Crystal; Symmetry; System; Method; Remark; Result
ScAgHfS4; Imma; -3% uniaxial strain along [010], other dimensions held; DFT (PBEsol); -; computed lowest direct band-gap energy E_dir 0.436 eV
AlCoNiCu; Pmmm; -; HSE06 hybrid DFT; -; computed bandgap 0.00 eV
ordered Sr0.5Ca0.5Se2; C2/m; -; DFT (PBEsol); -; bulk elastic modulus 48 GPa
Se; C2221; +1% uniaxial strain along [100], other dimensions held; PET-OMat-S+D3(BJ) (machine-learned potential); doubtful: it relaxed to a cell whose proportions differ from the given one's by over 8%; "E_strained − E_unstrained 0.692 meV per atom; applied uniaxial stress (σ > 0 for tension) 0.659 GPa"